DFT results

PET-MAD-S 1.6 (machine-learned potential) gives yttrium scandium tungsten oxide (YSc5WO12) (P1, #1) a volume of 12 Å³/atom.
PBEsol gives bismuth gallium phosphide (Bi3GaP4) (Pm, #6) a volume of 27 Å³/atom.
r2SCAN gives zirconium indium nitride (Zr2InN) (P6_3/mmc, #194) (-1.5% biaxial strain in the (0001) plane) a volume of 17 Å³/atom.
vdW-DF-cx predicts that Hf2V3Ni intermetallic (R-3m, #166) has a volume of 15 Å³/atom.